In6PAs3Sb2 (P3m1), neutral In vacancy (site 5 of 6), 36-atom cell, from the pure elements by GGA-PBE -> defect formation energy 2.9 eV
WMo3Se8 (P-6m2) by GFN1-xTB (tight binding) (remark: doubtful: it relaxed to a cell whose proportions differ from the given one's by over 8%) -> calculated widest gap near the Fermi level 0.977 eV, calculated gap between filled and empty levels 0.977 eV
HfZr3O8 (I-42m), neutral F interstitial, 24-atom cell by HSE06@PBE (remark: doubtful) -> calculated widest gap near the Fermi level 3.091 eV
LiCoF4(0 1 0) surface (No. 14), film thickness 9.6 Å by r²SCAN (remark: not the ground state) -> net moment 0.7 μB/atom
MgZnO2(11-20) surface (No. 166), film thickness 6.1 Å by PBE0@PBE -> calculated band gap 3.4 eV; vs measured: Mg0.5Zn0.5O (alloy): band gap 4.5 eV (film, metastable solid solution)
Ru2ZnSi (P4/mmm), (110) surface, 4.1 Å film by PET-OMat-S (machine-learned potential) -> surface energy 2.0 J/m2
CoSO (P3m1) by GGA-PBEsol (remark: doubtful) -> density of states within about 0.4 eV of the Fermi level 0.897 states/eV per atom
IrNi3GeSi3 (Pm), Al substituting for Si (next to 2 Ge, 1 Ir and 5 Ni), 1 in 12 by optB88-vdW -> density of states within about 0.4 eV of the Fermi level 0.290 states/eV per atom
Ta4WC5(0 1 0) surface (No. 71), film thickness 6.6 Å by GGA-PBE -> density of states within about 0.2 eV of the Fermi level 0.439 states/eV per atom
LaSbTe (No. 129), neutral La vacancy defect (Vac_La), pure-element reservoirs, 24-atom supercell by MACE-MPA-0 (machine-learned potential) -> defect formation energy 5.4 eV
Si6Ge3CSn2 (P1), As substituting for Ge (next to 1 Ge, 1 Si and 2 Sn), 1 in 12 by LDA (remark: doubtful: it includes the strain energy of another functional's geometry) -> substitution energy -0.1 eV
Si3GeSn2 (Imm2), (100) surface, 8.2 Å film, hydrogen-capped by revPBE -> electron affinity 3.5 eV
Sn2GeSe6 (No. 148), isolated sheet, 2 layers thick by PBE+D3(BJ) -> electron affinity 5.4 eV
tantalum(IV) sulfide (No. 166), isolated sheet, 3 layers thick by PBE+D3(BJ) -> mean distance to the nearest neighbour 2.469 Å, height between the outermost atoms 15.00 Å, mean spacing of the layers 5.950 Å
MgCdZn2O4 (No. 156), neutral Cd self-interstitial (Cd_i), pure-element reservoirs, 32-atom supercell by SevenNet-l3i5 (machine-learned potential) -> defect formation energy 2.9 eV
PtGa2 (No. 139), Pb-for-Ga substitution (Pb_Ga), -0.8% biaxial strain in the (001) plane, 1/16 doping by r²SCAN -> density of states within about 0.4 eV of the Fermi level 0.383 states/eV per atom
w-BN (P63mc), S substituting for N, 1 in 18 by GGA-PBE (remark: doubtful) -> net spin moment of the cell 0.312 μB, largest spin moment on one atom 0.027 μB
zinc blende SiGe(1 1 0) surface, 17.7 Å layer with hydrogen surface passivation by MS2 -> electron affinity 3.5 eV
CdZn2Se3(10-10) surface (No. 186), film thickness 3.5 Å by GGA-PBEsol -> ionization energy 5.6 eV
Mg3Li2Au (No. 164) by MACE-MPA-0 (machine-learned potential) -> bulk modulus 42 GPa
indium monotelluride, neutral Te vacancy defect (Vac_Te) in a sheet, 36-atom supercell by GGA-PBEsol -> calculated widest gap near the Fermi level 0.675 eV, calculated gap between filled and empty levels 0.675 eV
Ga2PAs (No. 26) by GGA-PBEsol -> volume 21 Å³/atom
Y2Tl5In (No. 139), neutral In vacancy defect (Vac_In), 32-atom supercell by LDA -> density of states within about 0.4 eV of the Fermi level 0.544 states/eV per atom
WMoS3Se (No. 156), Nb-for-W substitution (Nb_W), 1-in-4 replacement by r2SCAN+rVV10 -> calculated widest gap near the Fermi level 0.634 eV, calculated gap between filled and empty levels 0.000 eV